TASK run on H interstitial near the GeO₂–Ge(001) interface, amorphous GeO₂ layer, 0.8 Å away from interface 1, bonded to 1 oxygen atom(s) when the charge is +1 and 1 when it is -1 (remark: one site in one model; one charge is only metastable; the H stays a proton, with its electrons on the stack's own atoms; the same calculation in HSE06 missed its lab check) finished: transition level above valence band of Ge (+1/0) = 0.77 eV